DFT results

We ran DFT-r2SCAN on an O atom (bonded to 2 In, 1 Ga and 1 Zn; 2.48 Å from the defect) at interstitial H (charge -1; as a hydroxyl; nearest metals In at 2.6 Å, Ga at 2.7 Å, In at 2.7 Å, In at 2.7 Å and In at 2.8 Å) in amorphous indium gallium zinc oxide with an atomic ratio of In:Ga:Zn = 10:1:1 (remark: not checked against measurements; a learned potential made the glass; it may ionize in a larger cell; metals trap two of the electrons, and in HSE06 such forms are almost never as stable as charge +1; without the cell's charged background, about 0.2 eV higher per unit of positive charge; with the core hole its sign may differ) and found that its initial-state O 1s binding-energy shift (relative to its element's mean in the defect-free film) is 0.14 eV and its initial-state O 1s binding-energy shift (relative to the same atom without the defect) is 0.20 eV. When an O atom (bonded to 3 In and 1 Ga; 2.57 Å from the defect) at interstitial H (charge +1; as a hydroxyl; nearest metals Zn at 2.3 Å, In at 2.6 Å, Ga at 2.7 Å, In at 2.7 Å and In at 2.9 Å) in amorphous indium gallium zinc oxide with an atomic ratio of In:Ga:Zn = 4:1:1 is calculated with DFT-r2SCAN (remark: not checked against measurements; a learned potential made the glass; includes a lasting rearrangement of the glass; without the cell's charged background, about 0.2 eV higher per unit of positive charge; with the core hole its sign may differ), the initial-state O 1s binding-energy shift (relative to its element's mean in the defect-free film) is 0.73 eV and the initial-state O 1s binding-energy shift (relative to the same atom without the defect) is 0.70 eV. We ran DFT-r2SCAN on an O atom (bonded to 4 Zn; 1.91 Å from the defect) at an O vacancy (charge +2; the missing O was bonded to 4 Zn; nearest metals Zn at 1.7 Å, Zn at 2.1 Å, Zn at 2.9 Å, Zn at 2.9 Å and Zn at 3.0 Å) in amorphous In-Zn oxide (In:Zn = 1:5) (remark: not checked against measurements; a learned potential made the glass; without the cell's charged background, about 0.2 eV higher per unit of positive charge; with the core hole its sign may differ) and found that its initial-state O 1s binding-energy shift (relative to its element's mean in the defect-free film) is -0.14 eV and its initial-state O 1s binding-energy shift (relative to the same atom without the defect) is 0.12 eV. We ran DFT-r2SCAN on an O atom (bonded to 2 Ga and 1 Zn; 3.79 Å from the defect) at interstitial H (charge -1; as a hydroxyl; nearest metals Zn at 2.4 Å, Zn at 2.5 Å, Zn at 2.8 Å, In at 2.9 Å and Ga at 2.9 Å) in amorphous indium gallium zinc oxide with an atomic ratio of In:Ga:Zn = 1:3:2 (remark: not checked against measurements; a learned potential made the glass; metals trap two of the electrons, and in HSE06 such forms are almost never as stable as charge +1; without the cell's charged background, about 0.2 eV higher per unit of positive charge; with the core hole its sign may differ) and found that its initial-state O 1s binding-energy shift (relative to its element's mean in the defect-free film) is -0.42 eV and its initial-state O 1s binding-energy shift (relative to the same atom without the defect) is 0.02 eV. We ran DFT-r2SCAN on an O atom (bonded to 1 In and 2 Zn; 3.43 Å from the defect) at interstitial H (charge +1; as a hydroxyl; nearest metals In at 2.5 Å, Ga at 2.5 Å, Zn at 2.5 Å, In at 2.5 Å and In at 3.0 Å) in InGaZnO<sub>4</sub> in the amorphous phase (remark: not checked against measurements; a learned potential made the glass; without the cell's charged background, about 0.2 eV higher per unit of positive charge; with the core hole its sign may differ) and found that its initial-state O 1s binding-energy shift (relative to its element's mean in the defect-free film) is -0.52 eV and its initial-state O 1s binding-energy shift (relative to the same atom without the defect) is 0.04 eV. When an O atom (bonded to 3 Ga; 1.85 Å from the defect) at an O vacancy (charge +2; the missing O was bonded to 3 Ga; nearest metals Ga at 2.0 Å, Ga at 2.1 Å, Ga at 2.2 Å, Ga at 2.9 Å and Ga at 3.5 Å) in amorphous indium gallium zinc oxide with an atomic ratio of In:Ga:Zn = 1:4:1 is calculated with DFT-r2SCAN (remark: not checked against measurements; a learned potential made the glass; includes a lasting rearrangement of the glass; without the cell's charged background, about 0.2 eV higher per unit of positive charge; with the core hole its sign may differ), the initial-state O 1s binding-energy shift (relative to its element's mean in the defect-free film) is 0.75 eV and the initial-state O 1s binding-energy shift (relative to the same atom without the defect) is 0.24 eV. When an O atom (bonded to 3 In and 1 Zn; 2.80 Å from the defect) at interstitial H (charge -1; as a hydroxyl; nearest metals Zn at 2.6 Å, In at 2.7 Å, In at 2.7 Å, In at 2.8 Å and Zn at 3.0 Å) in amorphous indium gallium zinc oxide with an atomic ratio of In:Ga:Zn = 2:1:2 is calculated with DFT-r2SCAN (remark: not checked against measurements; a learned potential made the glass; metals trap two of the electrons, and in HSE06 such forms are almost never as stable as charge +1; includes a lasting rearrangement of the glass; without the cell's charged background, about 0.2 eV higher per unit of positive charge; with the core hole its sign may differ), the initial-state O 1s binding-energy shift (relative to its element's mean in the defect-free film) is -0.43 eV and the initial-state O 1s binding-energy shift (relative to the same atom without the defect) is -0.28 eV. When an O atom (bonded to 2 Ga and 1 Zn; 3.54 Å from the defect) at interstitial H (charge -1; as a hydroxyl; nearest metals Zn at 2.3 Å, Zn at 2.4 Å, Ga at 2.6 Å, Ga at 2.6 Å and Ga at 2.9 Å) in amorphous Ga-Zn-O with Ga:Zn = 1:2 is calculated with DFT-r2SCAN (remark: not checked against measurements; a learned potential made the glass; metals trap two of the electrons, and in HSE06 such forms are almost never as stable as charge +1; without the cell's charged background, about 0.2 eV higher per unit of positive charge; with the core hole its sign may differ), the initial-state O 1s binding-energy shift (relative to its element's mean in the defect-free film) is 0.46 eV and the initial-state O 1s binding-energy shift (relative to the same atom without the defect) is -0.01 eV. When an O atom (bonded to 3 In and 1 Zn; 2.79 Å from the defect) at interstitial H (charge +1; as a hydroxyl; nearest metals Zn at 2.4 Å, In at 2.6 Å, Zn at 2.6 Å, Ga at 2.7 Å and In at 2.8 Å) in amorphous indium gallium zinc oxide with an atomic ratio of In:Ga:Zn = 2:1:1 is calculated with DFT-r2SCAN (remark: not checked against measurements; a learned potential made the glass; includes a lasting rearrangement of the glass; without the cell's charged background, about 0.2 eV higher per unit of positive charge; with the core hole its sign may differ), the initial-state O 1s binding-energy shift (relative to its element's mean in the defect-free film) is 0.08 eV and the initial-state O 1s binding-energy shift (relative to the same atom without the defect) is 0.00 eV. We ran DFT-r2SCAN on an O atom (bonded to 4 In; 2.35 Å from the defect) at interstitial H (charge -1; as H on metal; nearest metals In at 1.8 Å, In at 2.0 Å, Ga at 2.8 Å, In at 3.0 Å and Ga at 3.1 Å) in amorphous In-Ga oxide (In:Ga = 3:1) (remark: not checked against measurements; a learned potential made the glass; usually not the lowest form at this charge; without the cell's charged background, about 0.2 eV higher per unit of positive charge; with the core hole its sign may differ) and found that its initial-state O 1s binding-energy shift (relative to its element's mean in the defect-free film) is -0.19 eV and its initial-state O 1s binding-energy shift (relative to the same atom without the defect) is -0.11 eV. We ran DFT-r2SCAN on an O atom (bonded to 2 Ga and 1 Zn; 3.30 Å from the defect) at an O vacancy (charge 0; the missing O was bonded to 3 Ga; nearest metals Ga at 1.5 Å, Ga at 1.7 Å, Ga at 2.6 Å, Ga at 3.4 Å and Zn at 3.4 Å) in amorphous indium gallium zinc oxide with an atomic ratio of In:Ga:Zn = 1:2:1 (remark: not checked against measurements; a learned potential made the glass; with the core hole its sign may differ) and found that its initial-state O 1s binding-energy shift (relative to its element's mean in the defect-free film) is -0.65 eV and its initial-state O 1s binding-energy shift (relative to the same atom without the defect) is -0.10 eV. When an O atom (bonded to 1 In and 2 Zn; 2.42 Å from the defect) at an O vacancy holding one H (charge -1; as H on metal; the missing O was bonded to 2 In and 2 Zn; nearest metals Zn at 1.6 Å, In at 1.9 Å, Zn at 2.3 Å, In at 2.8 Å and Zn at 3.5 Å) in amorphous indium gallium zinc oxide with an atomic ratio of In:Ga:Zn = 1:1:2 is calculated with DFT-r2SCAN (remark: not checked against measurements; a learned potential made the glass; metals trap two of the electrons, and in HSE06 such forms are almost never as stable as charge +1; without the cell's charged background, about 0.2 eV higher per unit of positive charge; with the core hole its sign may differ), the initial-state O 1s binding-energy shift (relative to its element's mean in the defect-free film) is -0.34 eV and the initial-state O 1s binding-energy shift (relative to the same atom without the defect) is -0.13 eV. When an O atom (bonded to 2 Ga and 1 Zn; to 2 Ga and 2 Zn without the defect; 2.89 Å from the defect) at an O vacancy holding one H (charge -1; as H on metal; the missing O was bonded to 2 Ga and 1 Zn; nearest metals Ga at 1.3 Å, Ga at 2.0 Å, Zn at 2.1 Å, Ga at 3.1 Å and Ga at 3.3 Å) in amorphous Ga-Zn oxide (Ga:Zn = 2:1) is calculated with DFT-r2SCAN (remark: not checked against measurements; a learned potential made the glass; metals trap two of the electrons, and in HSE06 such forms are almost never as stable as charge +1; without the cell's charged background, about 0.2 eV higher per unit of positive charge; with the core hole its sign may differ), the initial-state O 1s binding-energy shift (relative to its element's mean in the defect-free film) is -0.07 eV and the initial-state O 1s binding-energy shift (relative to the same atom without the defect) is 0.01 eV. We ran DFT-r2SCAN on an O atom (bonded to 4 In; 3.40 Å from the defect) at an O vacancy holding one H (charge +1; as H on metal; the missing O was bonded to 3 In and 1 Zn; nearest metals In at 2.0 Å, Zn at 2.5 Å, In at 2.6 Å, In at 2.8 Å and In at 3.0 Å) in amorphous In-Zn-O with In:Zn = 5:1 (remark: not checked against measurements; a learned potential made the glass; without the cell's charged background, about 0.2 eV higher per unit of positive charge; with the core hole its sign may differ) and found that its initial-state O 1s binding-energy shift (relative to its element's mean in the defect-free film) is 0.25 eV and its initial-state O 1s binding-energy shift (relative to the same atom without the defect) is 0.04 eV. We ran DFT-r2SCAN on an O atom (bonded to 1 In, 1 Ga and 2 Zn; to 1 In, 1 Ga and 1 Zn without the defect; 2.77 Å from the defect) at an O vacancy holding two H (charge +2; as one H on metal and a hydroxyl; the missing O was bonded to 1 In, 1 Ga and 2 Zn; nearest metals Zn at 1.7 Å, Ga at 2.0 Å, Zn at 2.1 Å, In at 3.0 Å and Ga at 3.4 Å) in amorphous indium gallium zinc oxide with an atomic ratio of In:Ga:Zn = 3:1:2 (remark: not checked against measurements; a learned potential made the glass; includes a lasting rearrangement of the glass; without the cell's charged background, about 0.2 eV higher per unit of positive charge; with the core hole its sign may differ) and found that its initial-state O 1s binding-energy shift (relative to its element's mean in the defect-free film) is -0.05 eV and its initial-state O 1s binding-energy shift (relative to the same atom without the defect) is -0.12 eV. When an O atom (bonded to 2 In and 2 Zn; 2.77 Å from the defect) at an O vacancy holding one H (charge -1; as H on metal; the missing O was bonded to 2 In and 1 Zn; nearest metals In at 1.6 Å, In at 1.8 Å, Zn at 2.3 Å, In at 3.2 Å and In at 3.3 Å) in amorphous In-Zn-O with In:Zn = 1:1 is calculated with DFT-r2SCAN (remark: not checked against measurements; a learned potential made the glass; the structure isn't a minimum in HSE06; it may ionize in a larger cell; metals trap two of the electrons, and in HSE06 such forms are almost never as stable as charge +1; without the cell's charged background, about 0.2 eV higher per unit of positive charge; with the core hole its sign may differ), the initial-state O 1s binding-energy shift (relative to its element's mean in the defect-free film) is -0.32 eV and the initial-state O 1s binding-energy shift (relative to the same atom without the defect) is 0.13 eV. When an O atom (bonded to 3 In and 1 Zn; 3.20 Å from the defect) at interstitial H (charge +1; as a hydroxyl; nearest metals Zn at 2.3 Å, Zn at 2.3 Å, Zn at 2.5 Å, Zn at 2.5 Å and In at 2.6 Å) in amorphous In-Zn oxide (In:Zn = 1:3) is calculated with DFT-r2SCAN (remark: not checked against measurements; a learned potential made the glass; without the cell's charged background, about 0.2 eV higher per unit of positive charge; with the core hole its sign may differ), the initial-state O 1s binding-energy shift (relative to its element's mean in the defect-free film) is 0.10 eV and the initial-state O 1s binding-energy shift (relative to the same atom without the defect) is 0.05 eV. When an O atom (bonded to 1 In, 1 Ga and 1 Zn; 2.92 Å from the defect) at an O vacancy (charge +2; the missing O was bonded to 2 In and 2 Zn; nearest metals Zn at 2.2 Å, Zn at 2.7 Å, In at 2.9 Å, Ga at 3.1 Å and Ga at 3.1 Å) in amorphous indium gallium zinc oxide with an atomic ratio of In:Ga:Zn = 3:1:1 is calculated with DFT-r2SCAN (remark: not checked against measurements; a learned potential made the glass; without the cell's charged background, about 0.2 eV higher per unit of positive charge; with the core hole its sign may differ), the initial-state O 1s binding-energy shift (relative to its element's mean in the defect-free film) is 0.37 eV and the initial-state O 1s binding-energy shift (relative to the same atom without the defect) is 0.24 eV. We ran DFT-r2SCAN on an O atom (bonded to 3 In and 1 Ga; 3.38 Å from the defect) at interstitial H (charge -1; as H on metal; nearest metals Zn at 1.9 Å, In at 1.9 Å, In at 2.1 Å, In at 3.2 Å and In at 3.3 Å) in amorphous indium gallium zinc oxide with an atomic ratio of In:Ga:Zn = 2:2:1 (remark: not checked against measurements; a learned potential made the glass; usually not the lowest form at this charge; without the cell's charged background, about 0.2 eV higher per unit of positive charge; with the core hole its sign may differ) and found that its initial-state O 1s binding-energy shift (relative to its element's mean in the defect-free film) is -0.43 eV and its initial-state O 1s binding-energy shift (relative to the same atom without the defect) is -0.04 eV. We ran DFT-r2SCAN on an O atom (bonded to 1 Ga and 3 Zn; 3.26 Å from the defect) at an O vacancy (charge +2; the missing O was bonded to 1 In, 1 Ga and 1 Zn; nearest metals In at 2.3 Å, Zn at 2.5 Å, Ga at 2.7 Å, In at 3.4 Å and In at 3.5 Å) in amorphous indium gallium zinc oxide with an atomic ratio of In:Ga:Zn = 1:1:4 (remark: not checked against measurements; a learned potential made the glass; without the cell's charged background, about 0.2 eV higher per unit of positive charge; with the core hole its sign may differ) and found that its initial-state O 1s binding-energy shift (relative to its element's mean in the defect-free film) is 1.02 eV and its initial-state O 1s binding-energy shift (relative to the same atom without the defect) is 0.18 eV. When an O atom (bonded to 3 In and 1 Zn; 2.63 Å from the defect) at interstitial H (charge -1; as H on metal; nearest metals In at 1.8 Å, Zn at 2.2 Å, Zn at 2.5 Å, Zn at 3.2 Å and In at 3.3 Å) in amorphous In-Ga-Zn oxide (In:Ga:Zn = 5:1:6) is calculated with DFT-r2SCAN (remark: not checked against measurements; a learned potential made the glass; usually not the lowest form at this charge; without the cell's charged background, about 0.2 eV higher per unit of positive charge; with the core hole its sign may differ), the initial-state O 1s binding-energy shift (relative to its element's mean in the defect-free film) is -0.24 eV and the initial-state O 1s binding-energy shift (relative to the same atom without the defect) is -0.05 eV. When an O atom (neighbours Ga at 1.82 Å (which has 4 O), Ga at 1.90 Å (5 O), Ga at 1.97 Å (5 O)) in amorphous Ga2O3 (defect-free, quenched sample 3) is calculated with DFT-r2SCAN (remark: not checked against measurements; a learned potential made the glass), the initial-state O 1s binding-energy shift (relative to its element's mean in the defect-free film) is -0.26 eV. We ran DFT-r2SCAN on an O atom (bonded to 4 In; 2.96 Å from the defect) at interstitial H (charge -1; as H on metal; nearest metals In at 1.8 Å, Ga at 2.3 Å, Ga at 2.9 Å, In at 3.0 Å and Ga at 3.2 Å) in amorphous In-Ga-O with In:Ga = 1:1 (remark: not checked against measurements; a learned potential made the glass; usually not the lowest form at this charge; without the cell's charged background, about 0.2 eV higher per unit of positive charge; with the core hole its sign may differ) and found that its initial-state O 1s binding-energy shift (relative to its element's mean in the defect-free film) is -0.39 eV and its initial-state O 1s binding-energy shift (relative to the same atom without the defect) is 0.00 eV. We ran DFT-r2SCAN on an O atom (bonded to 3 Ga; 3.23 Å from the defect) at an O vacancy (charge 0; the missing O was bonded to 2 Ga and 1 Zn; nearest metals Ga at 1.4 Å, Zn at 1.8 Å, Ga at 2.1 Å, Ga at 3.3 Å and Zn at 3.3 Å) in amorphous Ga-Zn oxide (Ga:Zn = 1:1) (remark: not checked against measurements; a learned potential made the glass; with the core hole its sign may differ) and found that its initial-state O 1s binding-energy shift (relative to its element's mean in the defect-free film) is 0.08 eV and its initial-state O 1s binding-energy shift (relative to the same atom without the defect) is -0.17 eV.